Calculated properties

Hf2TiZr6Ag3 (space group Cmmm) was studied in HSE06, where its density of states within about 0.4 eV of the Fermi level equals 0.684 states/eV per atom, its highest zone-centre vibration of the computed cell equals 212.7 cm⁻¹ and its energy of mixing from HfZr2Ag and TiZr2Ag in the P4/mmm structure equals 7.246 meV/atom.
Pb4CdSTe4 (space group R3m) (+3.6% shear strain between [11-20] and [1-100]) was studied in PBEsol (remark: without LO-TO splitting), where its highest zone-center phonon frequency equals 190 cm-1.
HfZrRuZn (space group I4/mmm) was studied in HSE06, where its elastic constant C44 equals 80.17 GPa, its Poisson's ratio (Hill average) equals 0.274, its longitudinal speed of sound in a polycrystal equals 5.036 km/s, its transverse speed of sound in a polycrystal equals 2.812 km/s and its elastic Debye temperature equals 358.0 K.
MgY2Al (space group Fm-3m) was studied in r²SCAN, where its elastic constant C44 equals 63.22 GPa, its Poisson's ratio (Hill average) equals 0.222, its longitudinal speed of sound in a polycrystal equals 5.357 km/s, its transverse speed of sound in a polycrystal equals 3.204 km/s and its elastic Debye temperature equals 361.2 K.
Nb5Ni (space group Cmmm) was studied in MACE-MPA-0 (machine-learned potential), where its bulk modulus equals 184 GPa.
Within PBEsol on HSE06 bands + SOC, Ba2AgSb (space group Fm-3m) is found to have an electron mobility at 300 K (mean over directions) of 476.0 cm²/(V s) and a hole mobility at 300 K (mean over directions) of 234.9 cm²/(V s).
Within HSE06+D3(BJ), Ag2ZrCl6 (space group R-3) (+2% biaxial strain in the (0001) plane) is found to have a computed band gap of 4.09 eV.
Within rVV10, Sb2SSeTe (space group P21/m) (+3% biaxial strain in the (010) plane) is found to have a volume of 31.3 Å³/atom.
ordered GeS0.2Se0.4Te0.4 (space group R3m) was studied in r²SCAN, where its computed smallest direct gap equals 0.809 eV.
Within PET-OMat-S (machine-learned potential), Ba3SrTa2O9 (space group P-3m1) (+2.4% biaxial strain in the (10-10) plane, other dimensions held) is found to have an energy relative to the unstrained cell of 10.71 meV/atom and a mean in-plane stress, positive in tension of 4.128 GPa.
Within HSE06, Ta3TiCN3 (space group Pm) is found to have a computed band gap of 0.00 eV.
Within PET-OMAD-S+D3(BJ) (machine-learned potential), AuIrS2 (space group R-3m) (+2% uniaxial strain along [0001]) is found to have an energy relative to the unstrained cell of 5.273 meV/atom and a uniaxial stress, positive in tension of 4.702 GPa.
ScAgGa (space group P-6m2) (+1.5% uniaxial strain along [1-100]) was studied in r²SCAN, where its mean transverse strain equals -0.432 %.
Ca3Sn2PbTe6 (space group C2/m) (+1% biaxial strain in the (001) plane, other dimensions held) was studied in HSE06, where its computed smallest direct gap equals 0.799 eV, its energy relative to the unstrained cell equals 2.077 meV/atom and its mean in-plane stress, positive in tension equals 0.989 GPa.
Within r²SCAN, ordered Ba0.5Sr0.5LaSe3 (space group Cm) is found to have a computed smallest direct gap of 2.644 eV.
Within r²SCAN, Ba3Zn2 (space group P-3m1) is found to have a density of 4.458 g/cm³, a mean distance to the nearest neighbour of 3.377 Å, a lattice constant a of 5.778 Å, a lattice constant c of 6.993 Å and a mean distance from the Zn site to its 11 nearest neighbours of 3.640 Å.
TiW2C2 (space group Immm) was studied in HSE06, where its computed band gap equals 0.00 eV.
Within HSE06, Ag6N2O6SeS (space group R3) is found to have a computed smallest direct gap of 2.352 eV.
Within r²SCAN, Rb4KAgTe2H2 (space group I4/mmm) (remark: doubtful: the cell and its end members may not have kept one structure) is found to have an energy of mixing from Rb2KTeH and Rb2AgTeH in the P4/mmm structure of -46.54 meV/atom.
Zn5CdTe5Se (space group Cm) was studied in Stillinger-Weber (force field), where its bulk modulus equals 55 GPa.
Within PBEsol, Zr2CoSi2 (space group Immm) (on the lattice of Zr2PdSi2) (remark: without LO-TO splitting) is found to have a highest zone-center phonon frequency of 353 cm-1.
GeSiC (space group P3m1) (-3% uniaxial strain along [0001]) was studied in HSE06 (remark: doubtful), where its energy relative to the unstrained cell equals 13.10 meV/atom.
Within rigid-ion Morse (force field), ordered Mg0.5Zn0.5GeO3 (space group R3) is found to have a shear modulus (Hill average) of 89.70 GPa, a Young's modulus (Hill average) of 232.4 GPa, a highest zone-centre vibration of the computed cell of 865.0 cm⁻¹, a Poisson's ratio (Hill average) of 0.295, a longitudinal speed of sound in a polycrystal of 7.433 km/s and a transverse speed of sound in a polycrystal of 4.005 km/s.
TaPd6Zn (space group P4/mmm) was studied in PBEsol, where its lowest optical phonon at the zone centre (negative if imaginary) equals 109.3 cm⁻¹, its resistivity from phonons at 300 K (in the basal plane) equals 13.62 μΩ cm, its resistivity from phonons at 300 K (along c) equals 30.32 μΩ cm, its electron-phonon coupling constant λ equals 0.182 and its electrons' mean free path at 300 K equals 17.13 nm.